Calculated properties

r2SCAN meta-GGA run on NaSb2 in C2/m finished: mean distance between the sodium site and the 11 closest atoms = 3.722 Å